Calculated properties

Crystal & Symmetry & Case & Functional & Remark & Result \\
\hline
zirconium disilicide (ZrSi2) & Cmcm, #63 & Ir diffusing by the vacancy mechanism, on Si's site, paired with a Si vacancy, axes c < a < b, rich limits from the pure elements or spontaneous vacancy formation, competing phases ignored & r²SCAN & this method missed its lab check; diffusion in real samples may be far faster & Zr-rich activation energy for diffusion via equilibrium vacancies 1.75 eV; Si-rich activation energy for diffusion via equilibrium vacancies 2.54 eV \\
bare Ru(10-10) & - & ordered monolayer of the phosphonic acid C4H11O3P (R-PO(OH)2 → RPO3H* + ½ H2, R = butyl), 4.36 molecules per nm², 1 per cell & r2SCAN+rVV10 on rev-vdW-DF2 geometries & this kind of calculation missed its lab check; such changes were mostly too negative & work function shift relative to the uncoated surface -1.48 eV \\
SiO2 (amorphous, surface OH: 4.1 nm⁻²) & - & band of the symmetric C-H stretch of CH3 bonded to O (the higher in wavenumber of 2 such; one mode per cell) at the reacting site after the step O-H* + O-Hf(OMe)3* → (O)2Hf(OMe)2* + MeOH (earlier: Hf(OMe)4 monomer binds at O-H and loses OMe as MeOH), 1.5 nm² surface cell & r2SCAN+rVV10 & one small patch, and a learned potential made the glass; the product may have lower forms & average length of the stretching bonds 1.094 Å; k_∥ (Cartesian, interatomic, along the bond) 29.4 eV/Å² \\
gas-phase silylation reaction HfF4 + SiHCl3 → Hf(SiCl3)F3 + HF & - & - & PBE0-D3(BJ)//ωB97X-D3(BJ) & not checked against measurements; the saddle lies below the separated products & enthalpy of activation at 298 K (singlet pathway, from separated reactants) 185.1 kJ mol⁻¹ \\
a bilayer of GaSe-type Ga2SSe (Se-Ga-Ga-S from the bottom) on GaSe in AbbA AccA stacking & - & sites lettered from the bottom, anions in capitals, strained to a common lattice & rev-vdW-DF2 & not checked against measurements & potential step (top vacuum minus bottom vacuum) -266.1 mV \\
amorphous In-Zn-O with In:Zn = 1:3 & - & O atom (bonded to 2 In and 2 Zn at 1.96 to 2.20 Å), undefected host, quenched structure no. 5 & r2SCAN with semicore states & such values missed their lab check; a learned potential made the glass; the sign means little, as η is near 1 & C_Q(¹⁷O) 2.37 MHz \\
BHOC(CH3)(CHC(CH3)(O)) on Rh(100) & - & - & RPBE//rev-vdW-DF2 & the same calculation in rev-vdW-DF2 missed its lab check; a bond is so stretched that an adsorbate may be little more than its pieces; some starts fell apart, so it may be short-lived & energy of formation from BH3(g), H2O(g), CH4(g) and H2(g) 4.55 eV \\
otherwise Cl-covered Si(001)-2×1 & - & reaction SnCl2(g) → SnCl2* (addition to dangling bonds; the Sn atom bridges the two sites) at the two atoms of one dimer (bare Ge and bare Ge), 2.36 nm² cell & r2SCAN+rVV10 & this method missed its lab check on barriers; no saddle was found; the barrier from the intact adsorbed state is unknown & forward barrier relative to the initial state of the path 0.00 eV \\
fluorinated m-HfO2(-111) slab with 18.3 F atoms per nm² of surface & - & C atom (bonded to 3 H and N; one of 6 alike) of intact adsorbed SiH(NMe2)3, adsorption density 0.76 nm⁻² & PBEsol ΔSCF on r2SCAN+rVV10 geometries & not checked against measurements; the surface is metastable, as it has a lower form; a bond of the surface opens & C 1s BE shift relative to C coordinated to 3 H and one N in tris(dimethylamino)silane (TDMAS) vapor 1.83 eV \\
aqueous-phase Zr–O bond scission via O-attack of NH2OH on the ZrO2 model cluster Zr(OH)3-OZr(OH)3 & - & 3 extra explicit H2O, [etchant] = 1 M, incoming ligand coordinates to the metal first & ωB97M-V/C-PCM//B3LYP-D4 & this method missed its lab check; includes the metal's uptake of water; the metal may hold too few waters; forms with a further bridge, which can be much lower, were left out & Gibbs free energy of the reactant complex relative to the separated reactants at 25 °C -87.0 kJ mol⁻¹; Gibbs free energy change from the separated reactants to the bond-intact intermediate bearing a new non-water ligand on the metal center at 25 °C -140.5 kJ mol⁻¹; free energy of the second transition state (Zr–O bond breaking) relative to the isolated reactants at 25 °C -75.4 kJ mol⁻¹; Gibbs energy ΔG of the post-reactive complex relative to the reactants at infinite separation (25 °C) -112.5 kJ mol⁻¹ \\
MoC & P-6m2 & (10-10) surface, WC-type structure, 17.7 Å slab, relaxed in the 1×1 cell, cut between atomic planes 1.68 Å apart, with C outermost on one side and Mo on the other, on the side cut with C outermost, for the outermost C atom & r²SCAN & - & outward displacement from the ideal bulk position -0.24 Å; lateral atomic relaxation from the bulk-truncated position 0.00 Å; net Bader charge -1.08 e; shortest carbon-molybdenum distance 2.11 Å \\
interstitial oxygen near the interface between amorphous HfO2 and the underlying amorphous InGaZnO4 & - & 6.9 Å into the amorphous InGaZnO4 from interface 2, bonded to 1 In + 1 O + 1 Zn at charge 0, bonded to 1 Ga + 3 Zn at charge -2, Fermi level at the VBM of amorphous InGaZnO4, against O2 molecules & r²SCAN & one site in one model; includes a wider rearrangement of the stack; not checked against measurements & defect formation energy E_f for q = -1 2.20 eV \\
gaseous Ir(C2H4) & - & name: (ethylene)iridium & binary-encounter-Bethe (BEB) theory on G0W0 levels//ωB97X-D3(BJ) & not checked against measurements & peak electron-impact total ionization cross section (TICS) 14.8 Å²; E(σ_max) for electron-impact ionization 65 eV \\
Ir(chd)* → Ir* + chd* on Ir(211) & - & chd: 1,3-cyclohexadiene & rev-vdW-DF2 & the barrier may be too low, as DFT didn't follow the whole path; the barrier may be far too high, as the path may not begin at the reactant's lowest pose; the saddle is mainly another motion than the bond's breaking & iridium-carbon distance in the activated complex (bond being broken) 2.93 Å; transition-state imaginary-mode wavenumber with immobile slab atoms, sign dropped 96 cm⁻¹; Bader charge on the adsorbate in the transition state (net) -0.12 e \\
rocksalt MgO with 1 Mg replaced by Zn in a supercell of 16 formula units & - & Im3̄m at zero stress, pc axes ordered a ≤ b ≤ c & GGA-PBEsol & the same calculation in PBEsol on the r2SCAN+rVV10 structure missed its lab check & ion-clamped dielectric constant in the a direction 3.28; high-frequency dielectric constant along b 3.28; high-frequency dielectric constant along c 3.28 \\
ZrO2(001) (monoclinic, hydroxylated, bridging OH at 7.5 nm⁻²) & - & surface Zr atom (bonded to 6 O, and to O of the adsorbate; 1.1 Å below the adsorbate-free surface's top heavy atom) beside reacted acetic acid (split into C2H3O2 (on Zr) and H (on O)), adsorption density 0.93 nm⁻² & r2SCAN on r2SCAN+rVV10 geometries & other products may be lower & Zr Bader charge (ground state) 2.69 e; Bader atomic charge q(Zr) in the core-hole final state, hole charge counted 2.75 e \\